First-principles data

low-density a-InGaZnO₄ (ρ = 5.53 g/cm³), undefected
functional: HSE06 on r²SCAN geometries
remark: such values missed their lab check, which had only other elements; a learned potential made the glass
mean size of the quadrupole coupling C_Q of ¹¹⁵In (mean over 8 quenched samples): 217 MHz
mean size of the quadrupole coupling C_Q of ¹¹⁵In (lowest of 8 quenched samples): 198 MHz
mean size of the quadrupole coupling C_Q of ¹¹⁵In (highest of 8 quenched samples): 239 MHz
scatter (1σ) of the mean size of the quadrupole coupling C_Q of ¹¹⁵In (over 8 quenched samples): 13 MHz